First-principles data

Within PBE+D3(BJ), a two-dimensional (2D) nanosheet of MoNbS4 (space group C2/m, no. 12) (1 layer) is found to have a mean distance to the nearest neighbour of 2.422 Å, a height between the outermost atoms of 3.140 Å, a lattice constant a of 3.243 Å and a lattice constant b of 5.623 Å.